DFT results

formula & case & method & remark & result \\
\hline
InGaZnO₄ with an amorphous structure & In atom (bonded to 6 O; 2.40 Å from the defect) at an O vacancy (charge +2; the missing O was bonded to 3 In and 1 Ga; nearest metals In at 2.2 Å, Ga at 2.2 Å, In at 2.4 Å, In at 2.9 Å and Zn at 3.5 Å) & r2SCAN meta-GGA & such values missed their lab check, which had only other elements; a learned potential made the glass & indium-115 quadrupolar coupling C_Q -138 MHz; η_Q 0.70 \\
reaction Mo(CH3C(CH2)(CH3)N)* → Mo* + CH3C(CH2)(CH3)N* on Si-terminated hexagonal MoSi2(10-11) & - & harmonic transition-state theory on rev-vdW-DF2 & this method missed its lab check on barriers; the saddle has no imaginary mode on a rigid slab; the surface itself rearranges; the barrier may be too low, as DFT didn't follow the whole path; a much lower path may exist & log10 of the forward rate coefficient in s⁻¹ at 200 °C -4.9; log10 of the forward rate coefficient in s⁻¹ at 300 °C -1.9; log10 of the forward rate coefficient in s⁻¹ at 400 °C 0.2; common logarithm of the rate constant of the back reaction in s⁻¹ per site, at 300 °C and unit coverages 5.0 \\
bare silicon (001) wafer surface, 2×1 reconstructed & reaction Ge2H6(g) → GeH3* + GeH3* (dissociative adsorption; the two halves go to facing atoms of two dimer rows) at whichever two nearby dimer atoms give the lowest path (bare Si and bare Si), 2.36 nm² simulation cell & transition-state theory on r2SCAN+rVV10 & this method missed its lab check on barriers; a state with two lone dangling bonds may have a lower, spin-polarized form & log10 of the rate coefficient in s⁻¹ for crossing the barrier out of the adsorbed state at 800 °C 9.7; log10 of the rate coefficient in s⁻¹ for crossing the barrier out of the adsorbed state at 1000 °C 10.2 \\
reaction AlFCl(g) → AlF(g) + Cl(g) & - & r2SCAN-D4//ωB97X-D3(BJ) & not checked against measurements & ΔE_diss(0 K) 3.23 eV \\
rearranged bare monoclinic HfO₂(001) after replacement of 2.8 O/nm² with 2 F each & in-plane supercell area: 1.05 nm2 & r2SCAN+rVV10 & - & highest occupied state of the slab's upper half relative to the vacuum level -7.95 eV; conduction band edge of the slab's upper half on the absolute (vacuum) scale -3.10 eV \\
Li–Sr pair (neutral atoms, isolated) & unrestricted formalism, lowest electronic state obtained & scalar-relativistic PBE0 & unlike r2SCAN's & number of excess majority-spin electrons at a distance of 1.4 Å 1; number of excess majority-spin electrons at a distance of 1.5 Å 1; number of excess majority-spin electrons at a distance of 1.6 Å 1 \\
MoCp(CO)2 adsorbed on Mo(111) & - & rev-vdW-DF2 & this method missed its lab check & formation energy taking Mo(s), CH₄(g), H₂O(g) and H₂(g) as the reference states 5.39 eV \\
clean α-Al₂O₃(0001) & surface O atom (bonded to H and 3 Al; 0.1 Å below the adsorbate-free surface's top heavy atom) beside reacted HCl (split into Cl (on Al) and H (on O)), at a coverage of 0.73/nm² & r2SCAN ΔSCF on r2SCAN+rVV10 geometries & its lab check passed, but had no case like this; other products may be lower & E_B(O 1s) (adsorbate-free surface E_vac = 0, calibrated to one experimental line) 537.96 eV; O 1s BE shift from the substrate signal 2.63 eV; initial-state term of ΔE_B(O 1s) relative to the substrate line 1.84 eV; O 1s final-state shift vs. the substrate line 0.79 eV \\